According to DFT-PBEsol, TaHf2NbSi4 in Pmmm has a minimum optical phonon frequency ω_min at the Γ point (imaginary modes negative) of 42.92 cm-1.

At the revPBE level, LuNbO₄ in P4̄m2 (P = 10 GPa) shows a theoretical bandgap energy of 1.30 eV.

According to optB88-vdW, AgCl₆Cs₂In double perovskite in Fm3̄m has a minimum optical phonon frequency ω_min at the Γ point (imaginary modes negative) of 29.82 cm-1.

At the PET-OMat-S (machine-learned potential) level, GePt₄Si in C2/m (remark: without LO-TO splitting) shows an ω_max(Γ) of 355 cm-1.

According to DFT-PBEsol, Ca₃Cu₂FeO₆ in P4/mmm (ε_biax = +1.5% in the (001) plane) has a magnetization M of 0.28 μB/atom.

At the PET-OMAD-S (machine-learned potential) level, LaHfPt2 in Amm2 shows a cell volume per atom of 21.3 A^3/atom.

According to DFT-PBEsol, CuAu-type BiNa (P = 0.5 GPa) has a volume change of -1.519 %.

At the DFT-r2SCAN level, ScAgCoF6 in P321 shows a magnetization M of 0.33 μB/atom.

According to DFT-PBEsol, As₃BaLa₃S in P6̄m2 (remark: without LO-TO splitting) has an ω_max(Γ) of 241 cm-1.

According to PET-OMat-S (machine-learned potential), GaInN₂ in P3m1 (ε_biax = +1% in the (0001) plane) has a strain energy per atom of 2.494 meV per atom and a mean in-plane stress σ_∥ (positive = tensile) of 2.782 GPa.

According to DFT-PBE, a two-dimensional (2D) nanosheet of Sb₂Se₃ (under an in-plane biaxial strain of +2%) has a theoretical bandgap energy of 0.66 eV.

According to AM05, Pt2Ge in P63/mmc has an electronic density of states near the Fermi level (within about 0.2 eV) of 0.477 states/eV per atom.